Q: What does mTASK give for a Ti5Mo(110) slab in P-1, triclinic (10.5 Å thick film)?
A: The DOS near EF (about ±0.2 eV) is 1.169 states/eV per atom.

Task: estimate the PBEsol+DMFT result for a (10-10) film of MgIr2Sn2 (about 12 Å thick (on the ordered crystal's own axes), with Co for the outermost Ir).
Answer: largest local d moment surviving at long times in the paramagnet 0.665 μ_B, largest unscreened (instantaneous) d-shell local moment 1.463 μ_B and ratio of the quasiparticle effective mass to the band mass 1.639

Task: estimate the RS-DDH result for In2Ga2AlN5 in Cm.
Answer: calculated largest spacing between adjacent energy levels near the Fermi level 2.038 eV and calculated gap between the highest occupied and lowest unoccupied levels 2.038 eV

Task: estimate the r2SCAN result for a Ti2ZnN(001) slab in Cmcm, orthorhombic (8.3 Å thick film).
Answer: γ_surf 1.81 J/m²

Task: estimate the SevenNet-l3i5 (machine-learned potential) result for Ba3La3YO9 in R3, rhombohedral.
Answer: formation energy from the elements -3.08 eV per atom

Q: What does r2SCAN give for SrAuSi in P-3m1, trigonal?
A: The lattice constant a is 4.271 Å and the length of lattice vector c is 9.330 Å.

Q: What does PBEsol give for neutral interstitial H in Ca2MnSbO6 in C2/m, monoclinic (40-atom supercell, referenced to the pure elements) (remark: not the ground state)?
A: The formation energy E_f is 3.03 eV.

Q: What does r2SCAN give for MnWB4 in P21/m (remark: doubtful)?
A: The alloy formation enthalpy from the R-3m parent compounds MnB2 and WB2 is -3.834 meV/atom.

Task: estimate the HISS result for a neutral vacancy on the Au sublattice (next to 6 Au, 4 Ni and 4 Zn) in NiAu4Zn3 in P4/mmm, tetragonal (32 atoms per supercell).
Answer: DOS near EF (about ±0.4 eV) 0.259 states/eV per atom

Q: What does HSE12+SOC give for ThNCl in P4/nmm, tetragonal?
A: The calculated Eg^dir is 4.379 eV.

Q: What does HSEsol give for a Ti5In4Al(101) slab in P4/mmm, tetragonal (11.6 Å thick film) (remark: doubtful: it includes the strain energy of another functional's geometry)?
A: The γ_surf is 1.90 J/m².

Q: What does PBEsol give for a neutral Ti antisite on the Nb site in TiNb2Ru4Al in R-3m, rhombohedral (32-atom supercell, referenced to the pure elements)?
A: The formation energy E_f is -1.17 eV.